Crystal & Functional & Remark & Energy difference ΔE with respect to the Pmma ordered configuration [meV per atom] \\
\hline
zincblende Si$_{0.5}$Ge$_{0.5}$ & GGA-PBEsol & doubtful & 4.700 \\